Simulation summary

* ScCu4Sn (No. 216): WC computed band-gap energy 0.00 eV
* CaMgCd2Al2 (P-3m1): TM (remark: doubtful: it includes the strain energy of another functional's geometry) formation energy from the elements -0.07 eV atom⁻¹
* Co4PtRh3 (No. 160), at 5 GPa: MACE-MPA-0 (machine-learned potential) volume per atom 12.8 Å³/atom
* K4Ag3AuZr2S8 (No. 5), +0.8% uniaxial strain along [001]: HSE06 hybrid DFT (remark: doubtful) hole conductivity effective mass (directional harmonic mean) 0.759 m_e
* W2VS3Se3 (No. 8), -1.5% biaxial strain in the (100) plane: rev-vdW-DF2 DOS near EF (about ±0.2 eV) 0.416 states/eV per atom, strain-induced change in total energy 3.961 meV atom⁻¹, half-trace of the in-plane stress tensor (compression negative) -2.159 GPa
* MgAg2TiSe4 (I-4): HSE12s bulk modulus 48 GPa
* InGa3PAs2Sb (No. 1): PET-OMAD-S (machine-learned potential) formation energy from the elements -0.23 eV atom⁻¹
* La2Rh4CoBi3 (No. 115): DFT (PBEsol) minimum optical phonon frequency ω_min at the Γ point (imaginary modes negative) 38.26 cm⁻¹